Calculated properties

compound  method  remark  reaction enthalpy at 298 K [kJ/mol]
the gas-phase reaction SiHCl3 → SiCl2 + HCl  RPBE//PBE0-D3(BJ)  not checked against measurements  191.6